Computed values

the transition state of the gas-phase ligand exchange Co(tmeda)Cl2 + SiH2Cl2 → CoH(tmeda)Cl + SiHCl3 (quartet path; tmeda: tetramethylethylenediamine) was studied in ωB97X-D3(BJ), where its distance between the Co and Cl atoms of the bond being broken equals 2.56 Å, its bond order (Mayer) of the Co–Cl bond undergoing cleavage equals 0.30, its distance between the Si and H atoms of the bond being broken equals 1.60 Å, its bond order (Mayer) of the Si–H bond undergoing cleavage equals 0.58, its bond-forming Co···H distance equals 1.72 Å and its MBO of the forming Co–H bond equals 0.38.